## β-Si₃N₄(0001) with 6.0 NH₂ and 6.0 NH per nm², after adsorbing 0.7 HF per nm², reaction HF(g) → HF(surface, split or whole), lateral cell area of 1.50 nm²
rev-vdW-DF2//r²SCAN+rVV10 results
remark: not checked against measurements
avg. reaction energy, zero to current coverage: -1.17 eV